{"formula": "O_i near the a-Al2O3/bixbyite In2O3(001) interface", "case": "7.5 Å into the bixbyite In2O3 from interface 1, bonded to 1 In + 2 O at charge +2, bonded to 4 In at charge -2, Fermi level at the VBM of bixbyite In2O3, against O2 molecules", "xc": "HISS", "remark": "one site in one model; the defect moves or rebonds away from this site; its depth differs with its charge; not checked against measurements", "formation energy, charge state -1 [eV]": 5.12, "formation energy, charge state -2 [eV]": 7.53}
{"formula": "adsorbed Ni(CH3N(CH2)CH2CH2N(CH3)CH3) fragment on the Al-terminated (10-11) facet of Ni2Al3", "xc": "optB88-vdW//rev-vdW-DF2", "remark": "the same calculation in rev-vdW-DF2 missed its lab check", "formation energy taking Ni(s), CH4(g), NH3(g) and H2(g) as the reference states [eV]": 3.74}
{"formula": "interstitial C near the interface of HfO2/SiO2 on Si(001) (model 2)", "case": "0.1 Å into the amorphous SiO2 from interface 3, the second interface of SiO2 with HfO2, bonded to 2 O + 1 Si at charge +2, bonded to 1 Hf + 1 O + 1 Si at charge -1, Fermi level at the VBM of Si, against graphite", "xc": "r2SCAN", "remark": "one site in one model; includes a wider rearrangement of the stack; not converged with the cell's size; not checked against measurements", "formation energy, charge state +2 [eV]": 3.43, "formation energy, charge state +1 [eV]": 3.80}
{"formula": "an O vacancy near the interface of amorphous Al2O3 on amorphous SiO2", "case": "3.2 Å into the amorphous Al2O3 from interface 2, at a site bonded to 3 Al, Fermi level at the VBM of amorphous Al2O3, against O2 molecules", "xc": "r2SCAN", "remark": "one site in one model; not converged with the cell's size; an unsure charge correction; a lower structure may be missing; not checked against measurements", "formation energy, charge state +2 [eV]": 0.85}